Relaxed structures from a DFT study of interstitial H at the Sb core of the 30° Shockley partial in AlSb (F-43m)

They can include metastable forms and reference structures, such as a clean host or a free molecule. Learned potentials proposed many of the starting structures, and made any amorphous part.

The defect in the dipole's cell (Al288HSb288, charge +1), relaxed in r2SCAN:
577
Lattice="23.3494 -21.4254 1.0394 22.1577 21.4254 -0.9375 0 0 17.4789" pbc="T T T"
Sb 13.611 10.249 -0.401
Al 16.151 11.129 -0.265
Al 31.298 11.164 -0.336
Sb 18.726 6.683 -0.214
Sb 26.312 6.675 -0.181
Al 21.255 7.563 -0.179
Al 28.828 7.566 -0.239
Sb 21.229 10.241 -0.195
Sb 28.794 10.24 -0.247
Al 23.755 11.128 -0.191
Sb 16.18 13.813 -0.235
Sb 23.762 13.807 -0.154
Al 18.718 14.696 -0.161
Al 26.283 14.701 -0.191
Al 18.791 4.006 -0.14
Al 26.387 4.001 -0.118
Sb 18.788 17.375 -0.064
Sb 26.326 17.379 -0.103
Al 16.46 0.448 0.028
Al 24.004 0.436 0.041
Al 21.325 18.281 -0.039
Sb 13.968 -0.468 0.09
Al 14.1 -3.137 0.277
Al 29.272 -3.119 0.255
Sb 31.912 -7.564 0.422
Sb 11.615 -4.068 0.428
Sb 34.462 -3.914 0.417
Al 11.648 -6.729 0.462
Al 34.443 -6.619 0.524
Sb 9.132 -7.604 0.632
H 10.058 -0.594 0.739
Al 6.685 -3.137 0.76
Al 37.02 -3.072 0.91
Sb 6.836 -0.45 0.926
Al 4.352 0.47 1.024
Sb 44.876 -0.463 1.187
Al 42.383 0.45 1.249
Sb 4.626 3.137 1.317
Sb 37.194 -0.413 1.382
Al 7.198 4 1.39
Sb 7.247 6.683 1.498
Al 37.579 4.079 1.619
Sb 37.624 6.739 1.662
Al 9.797 7.542 1.698
Sb 12.427 3.079 1.835
Sb 35.073 3.254 1.814
Al 32.588 7.631 1.804
Sb 32.566 10.292 1.826
Al 12.343 11.168 1.76
Sb 14.907 6.682 1.868
Sb 30.096 6.685 1.938
Sb 17.428 10.247 1.933
Al 27.529 11.117 1.947
Al 14.958 4.003 1.953
Al 30.162 4.008 2.006
Sb 22.523 6.672 2.014
Al 17.443 7.566 1.957
Al 25.044 7.557 2.004
Sb 25.01 10.232 1.991
Al 19.961 11.13 1.987
Sb 19.98 13.81 2.026
Sb 27.516 13.788 1.983
Al 22.509 14.701 2.041
Sb 32.743 -0.456 2.118
Sb 20.071 3.115 2.066
Sb 27.655 3.11 2.07
Al 22.594 3.997 2.08
Sb 22.57 17.381 2.137
Al 25.099 18.289 2.106
Sb 25.306 -0.458 2.219
Al 20.209 0.443 2.225
Al 27.816 0.436 2.181
Sb 17.692 -0.445 2.256
Al 12.789 0.456 2.289
Sb 20.398 -18.296 2.399
Al 22.92 -17.388 2.36
Sb 22.996 -14.713 2.447
Al 22.994 -6.688 2.448
Sb 22.931 -4.013 2.372
Al 17.857 -3.117 2.388
Al 25.454 -3.13 2.38
Sb 10.384 -0.649 2.422
Al 17.975 -13.802 2.508
Al 25.525 -13.821 2.458
Sb 17.981 -11.132 2.532
Sb 25.551 -11.144 2.486
Al 28.085 -10.264 2.533
Al 20.498 -10.246 2.484
Sb 20.473 -7.573 2.462
Sb 28.076 -7.585 2.501
Al 15.409 -6.691 2.535
Sb 15.352 -4.017 2.471
Sb 30.566 -4.015 2.48
Al 33.09 -3.08 2.533
Al 30.608 -6.692 2.582
Al 35.052 0.716 2.629
Sb 33.168 -11.184 2.69
Al 12.925 -10.246 2.653
Sb 12.894 -7.574 2.66
Sb 35.714 -7.558 2.74
Al 10.39 -3.298 2.68
Al 7.869 -6.755 2.842
Sb 7.872 -4.096 2.921
Al 38.261 -6.705 2.978
Sb 38.322 -4.024 3.073
Al 40.882 -3.148 3.167
Sb 3.119 -0.452 3.216
Al 8.077 0.481 3.163
Al 0.615 0.457 3.293
Sb 41.143 -0.478 3.413
Al 38.646 0.396 3.523
Sb 8.476 3.111 3.6
Sb 38.803 3.096 3.755
Sb 11.07 6.616 3.921
Al 36.364 7.626 3.855
Al 11.067 3.911 3.955
Al 33.871 4.183 4.006
Sb 33.829 6.822 3.996
Al 13.605 7.55 4.03
Sb 13.609 10.247 3.971
Al 31.309 11.143 4.036
Al 28.832 7.57 4.127
Sb 28.796 10.242 4.123
Al 16.148 11.133 4.107
Sb 16.172 13.82 4.138
Sb 16.253 3.112 4.176
Sb 31.428 3.107 4.178
Al 18.786 4 4.233
Al 26.386 3.998 4.248
Sb 18.721 6.677 4.157
Sb 26.318 6.673 4.186
Al 21.251 7.56 4.192
Sb 21.228 10.238 4.174
Al 23.753 11.126 4.18
Sb 23.763 13.805 4.217
Al 18.711 14.698 4.212
Al 26.284 14.697 4.186
Al 31.525 0.41 4.328
Sb 23.874 3.109 4.273
Sb 18.775 17.378 4.317
Sb 26.331 17.377 4.273
Al 21.313 18.282 4.332
Sb 21.522 -0.452 4.399
Sb 29.025 -0.462 4.409
Al 16.422 0.446 4.442
Al 24.031 0.436 4.388
Sb 24.172 -18.289 4.538
Al 26.713 -17.389 4.548
Al 21.654 -3.124 4.543
Al 19.144 -17.398 4.597
Sb 26.788 -14.712 4.643
Al 21.736 -13.821 4.637
Sb 24.264 -7.579 4.641
Al 19.205 -6.687 4.643
Sb 19.141 -4.014 4.568
Sb 26.735 -4.024 4.586
Al 29.26 -3.125 4.63
Sb 13.905 -0.465 4.567
Sb 19.218 -14.72 4.677
Al 29.33 -13.83 4.713
Sb 21.756 -11.144 4.666
Sb 29.363 -11.146 4.732
Al 24.281 -10.256 4.666
Al 16.718 -10.248 4.723
Sb 16.691 -7.579 4.703
Al 26.794 -6.7 4.672
Al 14.098 -3.138 4.666
Sb 14.206 -11.14 4.807
Sb 31.916 -7.561 4.791
Sb 34.48 -3.911 4.781
Al 31.903 -10.257 4.85
Al 11.637 -6.713 4.878
Al 34.449 -6.618 4.89
Sb 11.604 -4.034 4.917
Sb 9.131 -7.617 5.011
Al 6.697 -3.156 5.153
Al 35.105 0.716 5.245
Al 37.059 -3.105 5.259
Sb 6.895 -0.474 5.348
Al 4.396 0.462 5.413
Sb 44.836 -0.459 5.558
Al 42.332 0.45 5.643
Sb 37.419 -0.479 5.728
Sb 4.628 3.135 5.692
Al 7.186 4.018 5.778
Al 37.602 4.082 5.949
Sb 7.244 6.696 5.871
Sb 37.63 6.741 6.017
Sb 35.113 3.232 6.138
Al 9.796 7.548 6.072
Al 12.342 11.171 6.131
Sb 12.393 3.041 6.222
Sb 14.894 6.66 6.242
Al 32.581 7.631 6.21
Sb 32.567 10.287 6.214
Al 14.939 3.974 6.33
Al 30.151 4.009 6.343
Sb 30.088 6.684 6.307
Al 17.433 7.554 6.328
Sb 17.422 10.236 6.3
Al 27.53 11.114 6.32
Sb 20.083 3.116 6.432
Sb 27.647 3.108 6.439
Al 22.603 4 6.448
Sb 22.528 6.674 6.381
Al 25.049 7.557 6.371
Sb 25.011 10.231 6.36
Al 19.956 11.121 6.356
Sb 19.977 13.801 6.392
Sb 27.517 13.785 6.36
Al 22.505 14.696 6.409
Sb 32.955 -0.397 6.477
Sb 22.564 17.374 6.501
Al 25.088 18.286 6.476
Sb 17.772 -0.457 6.589
Sb 25.275 -0.463 6.599
Al 20.267 0.446 6.572
Al 27.774 0.434 6.577
Al 22.913 -17.388 6.73
Sb 22.927 -4.016 6.74
Al 25.448 -3.133 6.75
Sb 20.388 -18.296 6.772
Sb 22.992 -14.712 6.817
Al 25.523 -13.818 6.827
Sb 20.472 -7.574 6.83
Al 22.992 -6.69 6.817
Sb 15.384 -4.04 6.83
Sb 30.59 -3.992 6.845
Al 17.883 -3.13 6.75
Al 12.651 0.416 6.799
Al 17.98 -13.801 6.871
Sb 17.982 -11.132 6.899
Sb 25.552 -11.139 6.855
Al 28.088 -10.257 6.908
Al 20.498 -10.247 6.853
Sb 28.085 -7.575 6.872
Al 15.43 -6.713 6.897
Al 33.121 -3.047 6.891
Al 12.941 -10.301 7.009
Sb 12.933 -7.646 7.002
Al 30.619 -6.676 6.95
Sb 33.166 -11.181 7.061
Sb 35.709 -7.556 7.113
Al 7.872 -6.76 7.221
Al 10.376 -3.266 7.198
Sb 7.865 -4.1 7.323
Al 38.254 -6.701 7.359
Sb 38.302 -4.017 7.469
Al 40.859 -3.135 7.545
Sb 3.098 -0.454 7.564
Al 0.609 0.463 7.637
Al 8.005 0.473 7.625
Sb 41.049 -0.457 7.818
Sb 10.379 -0.665 7.861
Al 38.541 0.475 7.973
Sb 8.459 3.11 7.977
Sb 38.78 3.15 8.137
Al 36.369 7.598 8.224
Al 11.056 3.918 8.335
Sb 11.064 6.62 8.293
Sb 13.608 10.246 8.339
Al 33.867 4.055 8.352
Sb 33.854 6.724 8.357
Al 13.602 7.55 8.4
Al 31.296 11.145 8.409
Sb 16.276 3.111 8.541
Sb 31.39 3.131 8.538
Sb 18.728 6.684 8.525
Al 28.826 7.558 8.501
Sb 21.228 10.24 8.544
Sb 28.792 10.23 8.495
Al 16.148 11.126 8.474
Al 23.753 11.125 8.549
Sb 16.176 13.81 8.503
Al 31.603 0.469 8.619
Sb 23.876 3.108 8.645
Al 18.799 4.009 8.598
Al 26.389 3.999 8.62
Sb 26.311 6.672 8.558
Al 21.257 7.564 8.56
Sb 23.755 13.802 8.589
Al 18.713 14.694 8.577
Al 26.275 14.694 8.558
Sb 26.304 17.37 8.647
Sb 29.094 -0.452 8.745
Sb 18.78 17.373 8.674
Al 21.314 18.28 8.696
Sb 21.516 -0.453 8.781
Al 24.019 0.435 8.771
Al 16.57 0.452 8.776
Sb 24.17 -18.286 8.905
Al 26.71 -17.385 8.921
Sb 19.148 -4.02 8.942
Al 21.658 -3.126 8.915
Sb 14.113 -0.493 8.861
Al 19.141 -17.39 8.971
Sb 19.214 -14.712 9.049
Sb 26.785 -14.709 9.012
Al 21.734 -13.818 9.007
Sb 21.756 -11.141 9.036
Al 24.282 -10.252 9.036
Sb 24.266 -7.575 9.01
Al 19.206 -6.693 9.015
Al 26.797 -6.694 9.04
Sb 26.741 -4.016 8.954
Al 14.14 -3.175 9.028
Al 29.27 -3.12 8.993
Al 29.33 -13.836 9.094
Sb 29.361 -11.15 9.106
Al 16.716 -10.262 9.094
Sb 16.694 -7.591 9.077
Sb 14.206 -11.166 9.183
Al 31.9 -10.258 9.222
Sb 31.911 -7.562 9.163
Al 11.689 -6.868 9.228
Sb 11.709 -4.24 9.243
Sb 34.462 -3.912 9.156
Al 34.442 -6.617 9.264
Sb 9.136 -7.627 9.383
Al 6.653 -3.135 9.528
Al 37.02 -3.07 9.648
Sb 6.715 -0.451 9.751
Al 4.26 0.483 9.805
Sb 44.859 -0.462 9.907
Al 42.369 0.453 9.979
Sb 37.194 -0.411 10.118
Sb 4.61 3.142 10.071
Al 7.19 3.99 10.171
Sb 7.242 6.676 10.252
Al 37.578 4.079 10.359
Sb 37.623 6.739 10.404
Al 9.792 7.544 10.447
Al 32.587 7.618 10.545
Al 12.341 11.169 10.5
Sb 12.441 3.066 10.57
Sb 35.073 3.253 10.554
Sb 14.91 6.679 10.606
Sb 32.57 10.275 10.568
Al 14.968 3.999 10.692
Al 30.16 4.002 10.747
Sb 30.094 6.678 10.678
Al 17.444 7.566 10.697
Al 25.049 7.561 10.743
Sb 17.426 10.246 10.672
Sb 25.014 10.235 10.73
Al 19.958 11.128 10.727
Al 27.533 11.12 10.687
Sb 27.525 13.791 10.724
Sb 10.443 -0.683 10.839
Sb 20.084 3.118 10.802
Sb 27.653 3.107 10.811
Al 22.603 4.002 10.817
Sb 22.529 6.676 10.752
Sb 19.971 13.807 10.765
Al 22.498 14.697 10.781
Al 25.067 18.284 10.849
Sb 32.74 -0.456 10.859
Al 27.814 0.434 10.923
Sb 22.547 17.375 10.877
Sb 17.785 -0.455 10.988
Sb 25.303 -0.458 10.961
Al 12.84 0.437 10.996
Al 20.273 0.448 10.962
Sb 20.391 -18.294 11.137
Al 22.912 -17.384 11.098
Sb 22.931 -4.013 11.113
Al 17.893 -3.129 11.125
Al 25.454 -3.13 11.12
Sb 22.991 -14.709 11.186
Al 17.974 -13.804 11.248
Al 25.521 -13.818 11.197
Sb 25.547 -11.141 11.226
Al 20.497 -10.247 11.225
Sb 20.474 -7.573 11.204
Sb 28.073 -7.583 11.243
Al 22.994 -6.688 11.188
Sb 15.4 -4.046 11.211
Sb 30.563 -4.013 11.22
Sb 17.98 -11.134 11.275
Al 28.083 -10.263 11.279
Al 15.436 -6.718 11.271
Al 30.606 -6.691 11.323
Al 33.089 -3.08 11.273
Sb 33.164 -11.183 11.431
Al 12.949 -10.324 11.395
Sb 12.95 -7.676 11.405
Al 10.425 -3.308 11.387
Al 35.052 0.715 11.369
Sb 35.712 -7.558 11.48
Al 7.879 -6.74 11.586
Al 38.259 -6.705 11.717
Sb 7.89 -4.079 11.665
Sb 38.319 -4.023 11.812
Al 40.878 -3.146 11.906
Al 8.169 0.398 11.893
Sb 3.02 -0.458 11.961
Al 0.543 0.466 12.035
Sb 41.141 -0.476 12.151
Al 38.643 0.398 12.264
Sb 8.514 3.05 12.337
Sb 38.8 3.098 12.498
Al 36.368 7.615 12.609
Al 11.089 3.903 12.698
Al 33.871 4.18 12.748
Sb 11.076 6.611 12.655
Sb 33.83 6.818 12.739
Sb 13.61 10.249 12.709
Al 13.607 7.552 12.766
Al 16.147 11.135 12.845
Al 31.309 11.141 12.773
Sb 16.273 3.116 12.911
Sb 31.428 3.106 12.919
Sb 18.729 6.683 12.895
Sb 26.318 6.674 12.926
Al 21.257 7.564 12.93
Al 28.832 7.569 12.867
Sb 21.23 10.241 12.913
Sb 28.797 10.24 12.862
Al 23.754 11.127 12.918
Sb 16.169 13.821 12.877
Al 26.28 14.7 12.92
Sb 23.874 3.11 13.014
Al 18.798 4.008 12.968
Al 26.386 3.999 12.989
Sb 23.76 13.804 12.955
Al 18.708 14.698 12.953
Sb 26.323 17.375 13.002
Al 16.5 0.45 13.14
Al 24.036 0.438 13.138
Al 31.522 0.409 13.07
Sb 18.768 17.378 13.058
Al 21.303 18.282 13.076
Sb 14.021 -0.47 13.227
Sb 29.021 -0.461 13.152
Sb 21.53 -0.45 13.16
Sb 24.156 -18.285 13.279
Al 19.14 -17.396 13.338
Al 26.698 -17.381 13.295
Sb 19.15 -4.014 13.321
Sb 26.732 -4.022 13.329
Al 21.66 -3.123 13.289
Sb 19.215 -14.718 13.42
Sb 26.781 -14.705 13.385
Al 21.733 -13.82 13.379
Sb 21.753 -11.142 13.409
Al 24.278 -10.254 13.408
Sb 24.261 -7.578 13.384
Al 19.209 -6.688 13.39
Al 26.791 -6.697 13.413
Al 14.118 -3.147 13.376
Al 29.258 -3.125 13.371
Al 29.329 -13.838 13.465
Sb 29.362 -11.151 13.476
Al 16.72 -10.251 13.47
Sb 16.697 -7.582 13.457
Sb 31.915 -7.561 13.531
Sb 34.48 -3.911 13.521
Sb 14.213 -11.155 13.574
Al 31.902 -10.258 13.592
Al 11.671 -6.779 13.576
Al 34.448 -6.618 13.63
Sb 11.659 -4.13 13.578
Sb 9.143 -7.622 13.744
Al 6.677 -3.126 13.878
Al 37.059 -3.104 14.001
Sb 6.784 -0.445 14.041
Al 35.108 0.715 13.984
Al 4.309 0.474 14.126
Sb 44.813 -0.459 14.315
Al 42.314 0.45 14.393
Sb 4.624 3.135 14.426
Sb 37.422 -0.479 14.471
Al 7.212 3.964 14.514
Sb 7.252 6.657 14.608
Al 37.602 4.082 14.697
Sb 37.631 6.742 14.772
Al 9.798 7.537 14.806
Sb 12.439 3.055 14.943
Sb 35.114 3.232 14.88
Al 12.341 11.168 14.869
Sb 10.285 -0.613 14.96
Sb 14.909 6.678 14.975
Sb 30.089 6.687 15.048
Al 32.582 7.635 14.95
Sb 17.428 10.245 15.038
Sb 32.567 10.292 14.954
Al 14.958 3.996 15.061
Al 30.151 4.011 15.084
Sb 22.529 6.676 15.122
Al 17.442 7.565 15.064
Al 25.05 7.561 15.11
Sb 25.015 10.236 15.099
Al 19.961 11.127 15.095
Al 27.534 11.124 15.056
Sb 19.979 13.805 15.131
Sb 27.526 13.796 15.09
Al 22.507 14.698 15.147
Sb 32.956 -0.396 15.216
Sb 20.081 3.118 15.174
Sb 27.646 3.109 15.181
Al 22.602 4.001 15.189
Sb 22.566 17.376 15.24
Al 25.091 18.287 15.208
Sb 17.75 -0.448 15.348
Al 20.252 0.448 15.327
Al 27.772 0.435 15.322
Sb 25.272 -0.461 15.35
Al 12.664 0.398 15.358
Sb 20.381 -18.296 15.514
Al 22.905 -17.386 15.474
Sb 22.926 -4.014 15.489
Al 17.873 -3.121 15.493
Al 25.447 -3.131 15.494
Sb 22.989 -14.71 15.558
Al 17.98 -13.799 15.617
Al 25.519 -13.816 15.57
Sb 17.981 -11.129 15.649
Sb 25.551 -11.138 15.596
Al 28.087 -10.255 15.647
Al 20.497 -10.245 15.598
Sb 20.47 -7.571 15.58
Sb 28.084 -7.574 15.611
Al 15.422 -6.696 15.64
Al 22.991 -6.688 15.562
Sb 15.372 -4.023 15.573
Sb 30.59 -3.991 15.585
Al 33.121 -3.046 15.631
Al 30.619 -6.676 15.69
Al 10.377 -3.133 15.721
Sb 33.166 -11.189 15.798
Al 12.937 -10.281 15.765
Sb 12.923 -7.622 15.762
Sb 35.708 -7.558 15.852
Al 7.879 -6.73 15.943
Sb 7.895 -4.071 16.023
Al 38.253 -6.702 16.099
Sb 38.302 -4.019 16.21
Al 8.199 0.404 16.233
Al 40.859 -3.137 16.29
Sb 3.09 -0.455 16.31
Al 0.603 0.462 16.39
Sb 41.049 -0.459 16.572
Al 38.542 0.472 16.718
Sb 8.499 3.061 16.713
Sb 38.783 3.146 16.881
Al 11.073 3.912 17.047
Sb 11.075 6.617 17.026
Al 36.365 7.617 16.974
Al 33.869 4.059 17.093
Sb 33.854 6.73 17.098
Al 13.607 7.554 17.134
Sb 16.264 3.116 17.28
Sb 31.392 3.134 17.277
Al 31.605 0.471 17.358
Sb 23.873 3.109 17.387
Sb 21.494 -0.45 17.538
Sb 29.098 -0.451 17.485
Sb 24.171 -18.287 17.643
Al 19.141 -17.391 17.715
Al 26.713 -17.385 17.653
Sb 26.788 -14.709 17.75
Sb 19.131 -4.009 17.691
Sb 26.743 -4.015 17.694
Al 21.645 -3.123 17.66
Sb 19.216 -14.714 17.791
Al 21.735 -13.818 17.751
Al 29.335 -13.841 17.818
Sb 29.364 -11.154 17.839
Sb 21.758 -11.141 17.778
Al 24.283 -10.252 17.777
Al 16.709 -10.247 17.839
Sb 16.68 -7.575 17.825
Sb 24.268 -7.576 17.751
Al 19.196 -6.684 17.761
Al 26.798 -6.693 17.78
Sb 14.196 -11.141 17.941
Al 31.902 -10.261 17.958
